Simulation summary

Calculations on an O atom (neighbours In at 2.06 Å (which has 5 O), In at 2.06 Å (6 O), In at 2.14 Å (5 O), In at 2.64 Å (6 O)) in low-density amorphous structure of InGaZnO4 at 5.24 grams per cubic centimetre (no defects, quench #3, broadening = 1 eV, energy calibrated to expt. ZnO peak) with r2SCAN with a full core hole (remark: not checked against measurements; a learned potential made the glass) yield a peak cross-section of the O K-edge absorption (1st of 3 peaks) of 1.15 Mb, a peak cross-section of the O K-edge absorption (2nd of 3 peaks) of 0.72 Mb and a peak cross-section of the O K-edge absorption (3rd of 3 peaks) of 0.38 Mb.